Computed values

According to RPBE//rev-vdW-DF2, the reaction Ru(Me-amd)2(CO)2* → Ru(Me-amd)2(CO)* + CO* on Ru(10-15) precovered with 5.9 O per nm² (1.69 nm² cell, Me-amd: N,N'-dimethylacetamidinate) (remark: the layer rearranges into a higher form than its reference, and a lower one may exist; the search may have missed a lower arrangement of the layer; only an estimate, as no saddle converged) has an apparent activation energy relative to the gas-phase reactant of 0.74 eV.
At the DD-r²SCAN level, a Ta–Al defect pair (Ta_Hf–Al_Zr) in HfZrO4 (Pc, #7) (ordered alloy, lowest-energy configuration for each charge state) (remark: the supercell may bias an open shell's anisotropy; not checked against measurements) shows a minimum eigenvalue of the elastic dipole tensor P(q = -1), electron chemical potential at the VBM (positive for a defect that expands the host) of -13.9 eV, a median eigenvalue of P_ij for q = -1 and E_F = E_v (positive = lattice expansion) of -7.2 eV and a largest elastic dipole eigenvalue at charge -1, Fermi energy at the valence-band maximum (positive if the lattice expands) of -0.6 eV.
At the r²SCAN ΔSCF on r²SCAN+rVV10 geometries level, an F atom (in F5W; bonded to W; F-W 1.87 Å) of the adsorbed product of the step WF6 → WF5* + F* on Pd(111) (clean surface) (at a coverage of 0.95/nm²) (remark: not checked against measurements; the product may have lower forms; a charge-transfer final state, so the main line may lie higher) shows a ΔBE(F 1s) vs. F bonded to W in WF6(g) (adsorbate-free surface work function Φ added) of -4.90 eV and a F 1s BE shift due to final-state effects, referenced to F bound to W in WF6 vapor (WF of the adsorbate-free surface added to the BE) of -2.69 eV.
According to TASK, In on Hf's site near the interface of amorphous HfO2 on amorphous InGaZnO4 (1.5 Å into the amorphous HfO2 from interface 1, at a site bonded to 6 O) (remark: one site in one model; a metastable level in HSE06; includes a wider rearrangement of the stack; involves a charge at which the stack's own anions bond to each other; not converged with the cell's size; the same calculation in HSE06 missed its lab check) has a +1/0 trap level above the valence band edge of amorphous InGaZnO4 of 1.19 eV.
At the harmonic transition-state theory on optB88-vdW//rev-vdW-DF2 level, the reaction Ni(CH2CHCH2)(Cp)* → Ni(CH2CHCH)(Cp)* + H* on Ni-terminated δ-Ni2Si(100) (axes b < a < c) (remark: the same calculation in rev-vdW-DF2 missed its lab check on barriers; an adsorbate's ring lies on the surface, and has nearly left its metal) shows a log10 of the forward rate constant in s⁻¹ at 200 °C of 8.6, a log10 of the forward rate constant in s⁻¹ at 300 °C of 9.3, a log10 of the forward rate constant in s⁻¹ at 400 °C of 9.8 and a log10 of the reverse rate coefficient in s⁻¹ per surface site at 300 °C, for unit coverages of the reacting species of 10.6.
At the HSE06 level, Be on Al's site next to Ti on Al's site in wurtzite AlN (P63mc) (charge +1, spin 1/2, about Cs symmetry, nucleus: Al with 4 N at 1.87 to 1.90 Å, 1.89 Å from the atom with the most spin, mean of 2 alike) (remark: the isotropic part lacks core polarization) shows a ²⁷Al Fermi contact coupling A_iso of -27.3 MHz and an axial part b of the aluminum-27 hyperfine interaction (A∥ = A_iso + 2b) of 1.06 MHz.
At the DD-RSH-CAM level, a Ru substitutional on Si (Ru_Si) in zircon-type ZrSiO4 shows a d_NN(Ru–O) at q = 0 of 1.82 Å, an off-center displacement of Ru (charge state 0) of 0.00 Å, a d_NN(Ru–O) at q = -1 of 1.88 Å, an off-center displacement of Ru (charge state -1) of 0.00 Å, a d_NN(Ru–O) at q = -2 of 1.96 Å and an off-center displacement of Ru (charge state -2) of 0.01 Å.
According to r²SCAN on HSE06 geometries, a F–Al defect pair (F_O–Al_Ti) in tetragonal SrTiO3 (charge +1, spin 1/2, on the O site with 4 Sr and 2 Ti at a mean 2.49 Å, about C1 symmetry, nucleus: O with 1 Al at 1.88 Å, 1 Ti at 1.90 Å and 3 Sr at 2.75 to 2.80 Å, 2.71 Å from the atom with the most spin) (remark: some of the distortion may be the host's own; in a test radical the isotropic part was over 25% off the all-electron value) has an isotropic ¹⁷O HFCC of -3.18 MHz and an axial component of the ¹⁷O hyperfine tensor, (A∥ − A_iso)/2 of -4.25 MHz.
According to HSE06 on r²SCAN geometries, an O atom (bonded to 1 In, 2 Ga and 1 Zn; 2.57 Å from the defect) at an O vacancy holding one H (charge -1; as H on metal; the missing O was bonded to 3 Ga and 1 Zn; nearest metals Ga at 1.5 Å, Ga at 1.8 Å, Zn at 2.2 Å, Ga at 2.4 Å and Zn at 3.4 Å) in amorphous phase of In-Ga-Zn-O with 1:4:1 cation stoichiometry (remark: such values missed their lab check; a learned potential made the glass; it may ionize in a larger cell; metals trap two of the electrons, and in HSE06 such forms are almost never as stable as charge +1) has a ¹⁷O QCC (C_Q) of 3.12 MHz.
According to PBEsol on rescaled r²SCAN geometries, Ar trapped at a vacancy of Ni in Ni3Si (Pm-3m) (Ar next to 11 Ni and 1 Si, one Si atom moved from its own site to a site of Ni, including the vacancy's formation, Ar taken from Ar gas, removed Ni referred to the pure element) (remark: not checked against measurements) has a heat of solution without zero-point correction of 8.50 eV and an E_sol incl. r2SCAN ZPE of 8.54 eV.
According to HSE06, a near-interface Si vacancy with added H in an amorphous SiO2/amorphous InGaZnO4 stack (1.8 Å into the a-SiO2 from interface 1) (remark: one site in one model; the passivant doesn't stay bonded at the defect; includes a wider rearrangement of the stack; its depth differs with its charge; this method missed its lab check) has a +3/+1 trap level above the valence band edge of amorphous InGaZnO4 of 0.30 eV.
According to r²SCAN+rVV10, a shorted capacitor of tetragonal (P4mm) PbZr0.5Ti0.5O3 (001) between V(001) electrodes (17 cation planes thick, ending in (Zr,Ti)O2, ordered alloy, bcc V strained to fit the film, abrupt single-domain model, planes counted from the interface that the polarization points away from) (remark: not checked against measurements; the electrode is strained by up to 5.3%) has a DOS at the Fermi level in cation layer 7 of 0.052 per eV per cation, a DOS at the Fermi level in cation layer 8 of 0.0022 per eV per cation, a DOS at the Fermi level in cation layer 9 of 0.076 per eV per cation, a DOS at the Fermi level in cation layer 10 of 0.0037 per eV per cation, a DOS at the Fermi level in cation layer 11 of 0.12 per eV per cation and a DOS at the Fermi level in cation layer 12 of 0.0066 per eV per cation.
According to r²SCAN, migration of the N interstitial in tetragonal RuO2 (P42/mnm, #136) (N on the O site with that atom kicked out in the ground state, at the highest saddle point for 3D diffusion, where N has 2 O and 2 Ru neighbors) (remark: run without spin, though r2SCAN would give the crystal moments) has a net Bader charge of nitrogen of -0.23 e and a N Bader volume of 8.1 Å3.
At the RPBE//rev-vdW-DF2 level, the reaction Al(iPr-amd)(CH3)2* → Al(iPr-amd)(CH3)* + CH3* on Al-terminated Ni2Al3(10-11) (iPr-amd: N,N'-diisopropylacetamidinate) (remark: the barrier may be too low, as DFT didn't follow the whole path; the barrier may be far too high, as the path may not begin at the reactant's lowest pose) shows an apparent activation energy relative to the gas-phase reactant of 0.81 eV.
At the r²SCAN+rVV10//rev-vdW-DF2 level, (CH3)2NNH2(a) → CH3N(CH2)NH2(a) + H(a) on the Rh(111) surface with a preadsorbed chlorine density of 6.0 atoms/nm² (lateral cell area: 1.01 nm²) (remark: the same calculation in rev-vdW-DF2 missed its lab check on clean surfaces' barriers; the slab's lower magnetic state isn't used) shows an E_a from the adsorbed reactant of 0.64 eV and a ΔΔE_TS (covered − clean, each vs. gas phase) of 0.17 eV.
According to HSE06, C on O's site next to Y on Zr's site in monoclinic ZrO2 (P21/c) (charge 0, spin 1/2, on the O site with 3 Zr at a mean 2.09 Å, about C1 symmetry, nucleus: Zr with 7 O at 2.04 to 2.28 Å, 3.17 Å from the atom with the most spin) (remark: the isotropic part is numerically unsure by about 3 MHz; the isotropic part lacks core polarization) has a ⁹¹Zr principal hyperfine coupling constant of smallest magnitude of -13.8 MHz, an intermediate-magnitude principal value of the ⁹¹Zr hyperfine tensor of -14.5 MHz and a largest-magnitude principal value of the ⁹¹Zr hyperfine tensor of -20.2 MHz.
According to r²SCAN+rVV10, the band of the Zr-O stretch of OH bonded to In and Zr (one mode per cell) at the reacting site before the step O-ZrCl3* + H2O → O-ZrCl2(OH)* + HCl (earlier: ZrCl4 binds at O-H and loses Cl as HCl) on amorphous InGaZnO4 with 6.9 OH per nm² (1.2 nm² cell) (remark: such values missed their lab check in r2SCAN+rVV10; one small patch, and a learned potential made the glass; other bonds also changed, which the equation doesn't show; less sure, as it couples to atoms that were held) has a wave number (harmonic) of 586 cm-1 and a ν̃_harm with H replaced by ²H of 576 cm-1.
At the HSE06 level, Si dangling bond back-bonded to one Ge, one O and one Si near the interface of HfO2/SiO2 on Si0.5Ge0.5(001) pseudomorphically strained to Si (0.4 Å into the Si0.5Ge0.5 from interface 4, the lower (001) face of Si0.5Ge0.5 against SiO2, total charge 0, reaction: Si• + H2O → Si-OH + H) (remark: one path at one site in one model; the released atom ends up bonded, not free; not checked against measurements) shows an energy at the top of the minimum-energy path relative to the unreacted neutral dangling bond and isolated H2O of 0.27 eV and a formation energy of the final state from the neutral dangling bond and gas-phase H2O of -1.33 eV.
At the HISS level, interstitial O near the interface of amorphous Al2O3 on amorphous InGaZnO4 (6.0 Å into the amorphous InGaZnO4 from interface 2, bonded to 2 O at charge +2, bonded to 1 Ga + 3 In + 1 Zn at charge -2) (remark: one site in one model; includes a wider rearrangement of the stack; the defect moves or rebonds away from this site; not converged with the cell's size; the same calculation in HSE06 missed its lab check) shows a U_eff (q = +1) of -0.46 eV and a U_eff (q = -1) of -1.25 eV.
According to r²SCAN ΔSCF on r²SCAN+rVV10 geometries, an N atom (in C8H24N4Ta; bonded to 2 C and Ta; accepting an H bond from O; one of 4 alike) of the adsorbed product of the step O-H* + Ta(NMe2)5 → O-Ta(NMe2)4* + HNMe2 on amorphous Ta2O5 surface with OH at an areal density of 4.7 nm⁻² (at a coverage of 0.79/nm²) (remark: not checked against measurements; one small patch, and a learned potential made the glass; the surface is metastable, as it has a lower form; the product may have lower forms) has a core-level N 1s binding-energy shift relative to N bonded to 2 C and Ta in gaseous Ta(NMe2)5, a mean over 5 such atoms of -0.60 eV, an initial-state part of the N 1s shift relative to N bonded to 2 C and Ta in gaseous Ta(NMe2)5, a mean over 5 such atoms of 0.40 eV and a core-hole screening contribution to the nitrogen 1s shift relative to N bonded to 2 C and Ta in gaseous Ta(NMe2)5, mean of 5 such atoms of -1.00 eV.
According to r²SCAN, a freestanding [110]-oriented nanowire, 0.79 nm in diameter, of cubic OsSi (Pm-3m, #221) (16-atom Os8Si8 repeat unit) (remark: magnetic here, unlike the bulk, perhaps spuriously) has a largest atomic moment, m_max of 0.84 μB, a minimum atomic magnetic moment m_min (negative when opposite to the largest moment) of -0.07 μB and a signed sum of atomic magnetic moments in the 16-atom cell of 3.72 μB.
According to r²SCAN+rVV10 on rescaled PBEsol geometries, the [010]-oriented step edge on the (100) face of cubic Co (Fm-3m, #225) (vicinal model: unreconstructed (301), single-height steps, terrace width = 5.2 Å) (remark: such dipoles came out smaller than the few measured ones) has a step dipole moment per repeat unit (positive when it reduces the work function) of 0.060 D.
At the detailed balance with unit sticking on r²SCAN+rVV10//rev-vdW-DF2 level, NO adsorbate on D0₂₃-type ZrAl3(110), Al termination (remark: the same calculation in rev-vdW-DF2 missed its lab check on binding energies; some starts fell apart, so it may be short-lived) shows a log10 k_des (s⁻¹) at 200 °C of -16.2, a log10 k_des (s⁻¹) at 300 °C of -10.3 and a log10 k_des (s⁻¹) at 400 °C of -6.3.
At the rev-vdW-DF2 level, cyclo[CH(SiI3)CHCHCHCH] adsorbed on Si/Ti-terminated Ti5Si3(0001) (remark: the program warned about an electronic state; some starts fell apart, so it may be short-lived) shows an adsorption zero-point energy difference, adsorbed minus free state of -0.05 eV, a net Bader charge of the adsorbate of -1.18 e, a ΔΦ upon adsorption (1 adsorbate per 1.44 nm²) of -0.27 eV and a highest adsorbate normal-mode frequency (harmonic approximation) of 3112 cm-1.
At the PBEsol level, the band of the Si-Cl stretch of Cl bonded to Si (mixed with the symmetric Mo-Si stretch of Si bonded to Cl and three Mo; one mode per cell) at the reacting site before the step SiH2Cl* → SiH2* + Cl* (earlier: SiH2Cl2 dissociates at its bond to Cl) on Mo(110) (clean) (A_cell = 1.1 nm²) (remark: not checked against measurements) shows an IR band intensity per simulation cell (electric field along the surface normal) of 70 km/mol.
At the PBEsol on r²SCAN+rVV10 geometries level, a shorted capacitor of polar (Pca21) Hf0.5Zr0.5O2 (001) on Ti-ended TiN(111) and under Mo(110) (8 cation planes thick, ordered alloy, rock-salt TiN and bcc Mo strained to fit the film, abrupt single-domain model, polarization counted from cubic fluorite, polarized away from the top interface) (remark: the same calculation in HSE06 missed its lab check; the film became distorted at an interface) shows an electron injection barrier at the electrode from which the polarization points away of 1.26 eV, an n-type Schottky barrier with polarisation pointing towards the interface of 0.30 eV, a Schottky barrier for holes Φ_Bp (P away from the contact) of 2.74 eV and a Schottky barrier for holes Φ_Bp (P toward the contact) of 3.69 eV.
According to HSE06 ΔSCF on r²SCAN geometries, an O atom (neighbours Zn at 2.00 Å (which has 4 O), Zn at 2.03 Å (5 O), In at 2.13 Å (5 O), In at 2.19 Å (5 O)) in amorphous In-Zn oxide (In:Zn = 1:2) (defect-free, quenched sample 3) (remark: not checked against measurements; a learned potential made the glass) has a XPS chemical shift ΔE_b of the O 1s level relative to its mean in the defect-free film of 0.12 eV.
At the RPBE//rev-vdW-DF2 level, SiH2I2 on Ni/Si-terminated NiSi(111) with 7.8 preadsorbed Ni atoms/nm² (lateral cell area: 1.16 nm²) (remark: the same calculation in rev-vdW-DF2 missed its lab check on clean surfaces; the surface itself rearranges; an adsorbate has partly split; an adsorbed state may be short-lived; it may split as it lands) shows an E_ads (negative if bound) of -2.44 eV.
According to optB86b-vdW on r²SCAN geometries, K on Nb's site in NbB2 (P6/mmm) (remark: not checked against measurements) has a heat of solution of potassium (references: bulk K and bulk Nb) of 4.98 eV.
At the rev-vdW-DF2 level, the band of the N-H stretch of hydrogen-bonded NH bonded to two Si (one mode per cell) at the reacting site after the step N-H* + SiPh(OMe)3 → N-SiPh(OMe)2* + MeOH on (0001) face of beta-Si3N4 carrying 6.0 NH2 sites and 6.0 NH sites per nm² (A_cell = 1.5 nm²) (remark: such values missed their lab check in r2SCAN+rVV10; the product may have lower forms) shows a wave number (harmonic) of 3121 cm-1.
At the detailed balance with unit sticking on optB88-vdW//rev-vdW-DF2 level, NiCl2 on the Al-terminated (100) surface of NiAl (remark: the same calculation in rev-vdW-DF2 missed its lab check on binding energies) shows a log10 k_des (s⁻¹) at 200 °C of -41.2, a log10 k_des (s⁻¹) at 300 °C of -31.0 and a log10 k_des (s⁻¹) at 400 °C of -23.9.
At the PBE0-D3(BJ) on r²SCAN+rVV10 geometries level, the reaction Si-N + H2 → Si-H + H-N of one molecule with one Si-N bond in Hf2Si2O5N2 with an amorphous structure (at one 1.68 Å bond picked as typical, with the attacked Si bonded to 2 O and 2 N, and the leaving N to 2 Si and 1 Hf at angles of 126° and 134° to the bond) (remark: the same calculation in r2SCAN+rVV10 missed its lab check on reaction energies; a learned potential made the glass; the search is unsure in glasses with a metal; the attacked bond doesn't fully break) shows a Δ_rE relative to the infinitely separated molecule and glass, negative if exoergic of 1.34 eV.